Computed values

SiO₂/strained-Si₀.₅Ge₀.₅(001) (in-plane lattice constant of Si), Si dangling bond (backed by two Si and one Ge, a centre of the Pb family) with B in place of the Si (charge -1; spin moment 1 μB; 1.1 Å into the Si0.5Ge0.5 from the interface; nearest its centre are B at 0.0 Å, Si at 1.9 Å and Si at 2.0 Å) in a stack; PBEsol on HSE06 geometries (remark: atoms' shifts narrowly missed their lab check; one small model of the interface; the alloy is an ordered stand-in); defect-induced initial-state Ge 2p core-level shift for one atom 4.1 Å from the defect center: -0.29 eV; defect-induced initial-state O 1s core-level shift for one atom 4.1 Å from the defect center: -0.32 eV
(0001) surface of β-Si₃N₄ terminated by NH₂ (6.0 nm⁻²) and NH (6.0 nm⁻²), etch step (*N)2(*NH)Si(SH) + H2O(g) → (*N)2Si(OH)(SH)···*NH2 (H2O adding across the Si-N back bond (to *NH)), periodic slab with a lateral area of 1.50 nm²; RPBE//r2SCAN+rVV10 (remark: not checked against measurements); adsorption energy of the pre-reaction complex (negative if exothermic): -0.12 eV; ΔE_rxn from isolated reactants to product: 1.44 eV
2H-WSe₂ (space group P6₃/mmc, #194), Sb atom occupying a W lattice site; DD-RSH-CAM (remark: this method missed its lab check); max. stable charge state q: 0.00 e
gas-phase electron-impact dissociative ionization SnH₂I + e⁻ → H⁺ + SnHI + 2e⁻; B2GP-PLYP-D3(BJ)//ωB97X-D3(BJ) (remark: not checked against measurements); thermodynamic threshold (T = 0 K): 15.07 eV